BiAu, (110)-oriented slab, about 10 Å thick, with Ag for the outermost Au / DFT (r2SCAN) / density of states within about 0.2 eV of the Fermi level: 0.569 states/eV per atom
BiNiTe in P3m1, no. 156, (11-20)-oriented surface, 12.0 Å film / DFT (r2SCAN) / mean distance to the nearest neighbour: 2.524 Å / distance between the film's outermost nuclei: 10.44 Å / shortest distance between two atoms: 2.423 Å
La2PtAl in R3m / DFT (r2SCAN) / density of states within about 0.2 eV of the Fermi level: 0.845 states/eV per atom / mean Fermi velocity: 3.130 10⁵ m/s
Mg2Y in I41/amd, (001) surface, 6.9 Å film / mBEEF / work function: 2.93 eV
Cu$_2$Pd$_5$Hf in C2/m, no. 12, Pd$_{\mathrm{Cu}}^{0}$, 32-atom cell / DFT (r2SCAN) / density of states within about 0.4 eV of the Fermi level: 0.284 states/eV per atom
Cr$_2$WTiN$_2$ in P4mm, no. 99, (110)-oriented surface, 6.2 Å film / DFT (r2SCAN) / mean distance to the nearest neighbour: 1.996 Å / distance between the film's outermost nuclei: 4.539 Å / shortest distance between two atoms: 1.930 Å
CsCl-type CoGa, Na-on-Co substitution, 1/16 substitution / DFT (PBEsol) / substitution energy: 2.45 eV
SnHfS$_3$Te in P3m1, no. 156, Cl$_{\mathrm{S}}$ (site 1 of 3), 1 in 12 / r2SCAN+D3(BJ) / lattice constant a: 3.736 Å / lattice constant c: 12.47 Å / mean distance from the doped site to its 3 nearest neighbours: 2.706 Å / change in volume per atom: 0.333 %
InBi in P4/nmm, Te substituting for Bi, 1 in 16 / DFT (PBEsol) / lattice constant a: 4.929 Å / lattice constant c: 4.831 Å / mean distance from the doped site to its 4 nearest neighbours: 3.043 Å / change in volume per atom: 0.258 %
Bi$_2$Fe in I4/mcm, no. 140, (101)-oriented surface, 4.4 Å film / DFT (r2SCAN) (remark: doubtful: it includes the strain energy of another functional's geometry) / surface energy: 0.42 J/m2
BiGaSn$_2$In$_4$ in P-4m2, no. 115 / DFT (PBEsol) / volume: 25.7 Å³/atom
BiIn$_2$Sr in Pmmn, no. 59, (001)-oriented surface, 15.2 Å film / DFT (r2SCAN) / density of states within about 0.2 eV of the Fermi level: 0.379 states/eV per atom
Zn$_2$CdBeS$_4$ in R3m, no. 160, Cu$_{\mathrm{i}}^{0}$, 32-atom cell / r2SCAN+rVV10 / calculated widest gap near the Fermi level: 1.597 eV / calculated gap between filled and empty levels: 0.000 eV
YMg$_3$Ca$_2$ in P4/mmm, no. 123, In$_{\mathrm{Mg}}$ (14-fold site), 1 in 12 / DFT (PBEsol) / density of states within about 0.4 eV of the Fermi level: 0.868 states/eV per atom
Ga$_2$Co in Fddd, no. 70, (010)-oriented surface, 8.7 Å film / DFT (PBEsol) / density of states within about 0.2 eV of the Fermi level: 0.767 states/eV per atom
Cu$_2$MgI$_4$ in I-42m, no. 121 / DFT (PBEsol) / bulk modulus: 22 GPa